First-principles data

SCAN gives MoB4 (Immm) (remark: doubtful: it includes the strain energy of another functional's geometry) a formation energy from the elements of -0.14 eV per atom. OFR2 gives MgIrRuNiC (Pmmm) a formation energy from the elements of -0.06 eV per atom. PET-MAD-S 1.6 (machine-learned potential) predicts that tetragonal NaAu$_3$ZrTe$_4$ (P$\bar{4}$2m, no. 111) has a formation energy from the elements of -0.44 eV per atom. BEEF-vdW gives cubic Rh$_7$Al (Fm$\bar{3}$m, no. 225) a formation energy from the elements of -0.27 eV per atom. LDA gives orthorhombic HfRhP (Pnma, no. 62) (remark: doubtful: it includes the strain energy of another functional's geometry) a formation energy from the elements of -1.34 eV per atom. r2SCAN predicts that trigonal CsCdInCl$_6$ (P312, no. 149) has a formation energy from the elements of -1.60 eV per atom. r2SCAN predicts that monoclinic Mg$_3$ZnSeS$_2$Te (C2, no. 5) has a formation energy from the elements of -1.27 eV per atom. r2SCAN gives monoclinic MgAg$_2$MnO$_4$ (P2/m, no. 10) a formation energy from the elements of -1.64 eV per atom. PET-OMat-S (machine-learned potential) predicts that trigonal InAlPBi (P3m1, no. 156) has a formation energy from the elements of -0.03 eV per atom. MS-PBEl gives cubic Au$_3$Sb (Pm$\bar{3}$m, no. 221) a formation energy from the elements of 0.04 eV per atom. SevenNet-0 (machine-learned potential) gives rhombohedral MgSnF$_6$ (magnesium hexafluorostannate) (R$\bar{3}$, no. 148) a formation energy from the elements of -2.87 eV per atom. PET-OMat-S+D3(BJ) (machine-learned potential) predicts that triclinic Cu$_2$Ga$_2$SSe$_3$ (P1, no. 1) has a formation energy from the elements of -0.48 eV per atom. RPA@PBEsol predicts that tetragonal Mn$_2$ZnGa (P4/mmm, no. 123) (remark: doubtful: it includes the strain energy of another functional's geometry) has a formation energy from the elements of -0.13 eV per atom. PBEsol gives tetragonal Hf$_3$B$_2$ (P4/mbm, no. 127) a formation energy from the elements of -0.49 eV per atom. LDA gives Ti3TaCo4Al4 (Pmm2) (remark: doubtful: it includes the strain energy of another functional's geometry) a formation energy from the elements of -0.31 eV per atom. r2SCAN+D3(BJ) predicts that monoclinic AgP$_2$VS$_6$ (P2/c, no. 13) has a formation energy from the elements of -0.59 eV per atom.